First-principles data

- dissociation of HfCl2(OH) into HfCl(OH) and Cl in the gas phase: ωB97M-V//ωB97X-D3(BJ) (remark: not checked against measurements; the spin-orbit correction may lower a closed shell slightly too much) 0 K bond dissociation energy 5.04 eV
- dissociation of CF2ClI into CF2I and Cl in the gas phase: r2SCAN-D4//ωB97X-D3(BJ) (remark: not checked against measurements) 0 K bond dissociation energy 3.23 eV
- the gas-phase dissociation InMe2(OSiH3) → InMe(OSiH3) + CH3: ωB97M-V//ωB97X-D3(BJ) (remark: not checked against measurements) 0 K bond dissociation energy 2.68 eV
- gas-phase dissociation AcOMe → OAc + CH3, parent molecule: methyl acetate: ωB97M-V//ωB97X-D3(BJ) (remark: not checked against measurements) 0 K bond dissociation energy 3.77 eV
- the gas-phase dissociation PH2(NEt2) → PH2 + NEt2: CCSD(T)//ωB97X-D3(BJ) (remark: not checked against measurements) 0 K bond dissociation energy 2.75 eV
- gas-phase dissociation SnCl2(NCMe) → SnCl2 + MeCN, NCMe: acetonitrile: CCSD(T)//ωB97X-D3(BJ) (remark: not checked against measurements) 0 K bond dissociation energy 0.58 eV
- reaction Mo(CO)(PH3)(g) → Mo(PH3)(g) + CO(g): CCSD(T)//ωB97X-D3(BJ) (remark: not checked against measurements; some of this molecule's thresholds have a large triples correction; a ground state's spin is unsure; a species has a lower, rearranged form; the neutral has a lower form) 0 K bond dissociation energy 1.33 eV
- the gas-phase dissociation BCl(OH2) → B(OH2) + Cl: ωB97M-V//ωB97X-D3(BJ) (remark: not checked against measurements) 0 K bond dissociation energy 5.21 eV